[Bi(NO₃)₂(H₂O)₄]⁺ cation in water, distorted dodecahedral, singlet, ligand bound by 4 O; ligand, in any protonation state: nitrate
functional: ωB97M-V/SMD//B3LYP-D4 with no outer waters
minimum Wiberg bond index between Bi and the ligand's O atoms: 0.19
max WBI(Bi–O) to the ligand: 0.20
smallest Bi–O(water) Wiberg bond index (WBI): 0.26
largest Bi–O(water) Wiberg bond index: 0.27